Task: estimate the MACE-MPA-0+D3(BJ) (machine-learned potential) result for GaTe (P63mc).
Answer: elastic constant C44 16.11 GPa

Q: What does PET-OMAD-S+D3(BJ) (machine-learned potential) give for ordered In₀.₇₅Ga₀.₂₅Te₀.₅Se₀.₅ (P3m1, #156)?
A: The elastic constant C44 is 13.72 GPa.

Task: estimate the MACE-MPA-0+D3(BJ) (machine-learned potential) result for Sr₂ZrPbO₆ (P4/mmm, #123) (on the lattice of Ba2ZrPbO6).
Answer: elastic constant C44 55.48 GPa, Poisson's ratio (Hill average) 0.256, longitudinal speed of sound in a polycrystal 5.716 km/s, transverse speed of sound in a polycrystal 3.273 km/s and elastic Debye temperature 433.0 K

Task: estimate the PET-OMat-S (machine-learned potential) result for BaAl2Te4 (I422).
Answer: elastic constant C44 14.57 GPa, Poisson's ratio (Hill average) 0.248, longitudinal speed of sound in a polycrystal 2.862 km/s, transverse speed of sound in a polycrystal 1.657 km/s and elastic Debye temperature 164.8 K

Task: estimate the PET-OMat-S (machine-learned potential) result for ordered SnS₀.₄Se₀.₄Te₀.₂ (R3̄m, #166).
Answer: elastic constant C44 38.79 GPa

Task: estimate the AM05 result for cubic CsGeBr₃ (Pm3̄m, #221).
Answer: elastic constant C44 10.36 GPa, Poisson's ratio (Hill average) 0.258, longitudinal speed of sound in a polycrystal 3.081 km/s, transverse speed of sound in a polycrystal 1.760 km/s and elastic Debye temperature 180.4 K

Task: estimate the PET-OMat-S (machine-learned potential) result for ordered PbS₀.₅Se₀.₅ (R3̄m, #166).
Answer: elastic constant C44 38.24 GPa, Poisson's ratio (Hill average) 0.283, longitudinal speed of sound in a polycrystal 3.243 km/s, transverse speed of sound in a polycrystal 1.784 km/s and elastic Debye temperature 193.7 K

Q: What does PET-OMat-S (machine-learned potential) give for Ge₄SnC₃ (P3m1, #156)?
A: The elastic constant C44 is 49.01 GPa.

Q: What does PBE give for In₂AlAs₃ (I4̄m2, #119)?
A: The elastic constant C44 is 37.55 GPa.

Task: estimate the PBE result for TiPtSi₂ (P4/mmm, #123) (on the lattice of TiNiSi2).
Answer: elastic constant C44 49.09 GPa

Q: What does SevenNet-l3i5 (machine-learned potential) give for Sr₂TiNbO₆ (P4/mmm, #123)?
A: The elastic constant C44 is 67.26 GPa.

Q: What does MACE-MPA-0 (machine-learned potential) give for LuAl2GaO6 (R3)?
A: The elastic constant C44 is 88.48 GPa, the Poisson's ratio (Hill average) is 0.298, the longitudinal speed of sound in a polycrystal is 6.937 km/s, the transverse speed of sound in a polycrystal is 3.723 km/s and the elastic Debye temperature is 571.8 K.

Task: estimate the PET-MAD-S 1.6 (machine-learned potential) result for ordered Cd₀.₂Zn₀.₈S (R3m, #160).
Answer: elastic constant C44 22.87 GPa

Task: estimate the SevenNet-l3i5 (machine-learned potential) result for CdPbO₃ (R32, #155).
Answer: elastic constant C44 35.96 GPa, Poisson's ratio (Hill average) 0.354, longitudinal speed of sound in a polycrystal 4.401 km/s, transverse speed of sound in a polycrystal 2.091 km/s and elastic Debye temperature 286.4 K

In experiments on unstrained GaSb (F-43m), the longitudinal speed of sound is 4.26 km/s (298 K) and the transverse speed of sound is 2.52 km/s. In experiments on unstrained GaSb (zincblende, F-43m), the Poisson's ratio is 0.31 and the Debye temperature is 266 K (300 K).
Task: estimate the PBE+D3 result for GaSb (P63mc) (on the lattice of InSb).
Answer: elastic constant C44 19.76 GPa, Poisson's ratio (Hill average) 0.061, longitudinal speed of sound in a polycrystal 3.256 km/s, transverse speed of sound in a polycrystal 2.226 km/s and elastic Debye temperature 220.4 K

Q: What does PET-OMat-S (machine-learned potential) give for NbMo₂ (P3̄m1, #164)?
A: The elastic constant C44 is 99.72 GPa, the Poisson's ratio (Hill average) is 0.338, the longitudinal speed of sound in a polycrystal is 5.928 km/s, the transverse speed of sound in a polycrystal is 2.934 km/s and the elastic Debye temperature is 384.9 K.

Q: What does MACE-MPA-0 (machine-learned potential) give for NbMoN₂ (P6₃/mmc, #194)?
A: The elastic constant C44 is 147.5 GPa.

Experiment gives CdO (NaCl structure, Fm-3m) a Debye temperature of 255 K (diffraction, neutral-atom scattering factors, X-ray Debye-Waller factors).
Task: estimate the MACE-MPA-0+D3(BJ) (machine-learned potential) result for wurtzite CdO.
Answer: elastic constant C44 17.54 GPa, Poisson's ratio (Hill average) 0.423, longitudinal speed of sound in a polycrystal 4.274 km/s, transverse speed of sound in a polycrystal 1.560 km/s and elastic Debye temperature 206.6 K

Q: What does PET-OMAD-S (machine-learned potential) give for HfZr2CN2 (P3m1)?
A: The elastic constant C44 is 176.7 GPa.

Q: What does SevenNet-l3i5 (machine-learned potential) give for Ta5AlSiC3 (R3m)?
A: The elastic constant C44 is 101.3 GPa, the Poisson's ratio (Hill average) is 0.318, the longitudinal speed of sound in a polycrystal is 5.027 km/s, the transverse speed of sound in a polycrystal is 2.597 km/s and the elastic Debye temperature is 362.3 K.

Task: estimate the SevenNet-0 (machine-learned potential) result for TaMnMoP₃ (R3, #146).
Answer: elastic constant C44 89.93 GPa, Poisson's ratio (Hill average) 0.348, longitudinal speed of sound in a polycrystal 5.257 km/s, transverse speed of sound in a polycrystal 2.539 km/s and elastic Debye temperature 354.1 K

Task: estimate the PET-OMat-S (machine-learned potential) result for NiCuSbAs (P3m1, #156).
Answer: elastic constant C44 22.92 GPa, Poisson's ratio (Hill average) 0.368, longitudinal speed of sound in a polycrystal 4.215 km/s, transverse speed of sound in a polycrystal 1.928 km/s and elastic Debye temperature 251.1 K

Q: What does SevenNet-l3i5 (machine-learned potential) give for RbCsGeF6 (P3m1)?
A: The elastic constant C44 is 6.13 GPa, the Poisson's ratio (Hill average) is 0.258, the longitudinal speed of sound in a polycrystal is 2.412 km/s, the transverse speed of sound in a polycrystal is 1.377 km/s and the elastic Debye temperature is 171.1 K.

Task: estimate the PBEsol result for MoSi2-type FeAl₂ (I4/mmm, #139).
Answer: elastic constant C44 172.8 GPa, Poisson's ratio (Hill average) 0.203, longitudinal speed of sound in a polycrystal 7.992 km/s, transverse speed of sound in a polycrystal 4.881 km/s and elastic Debye temperature 692.0 K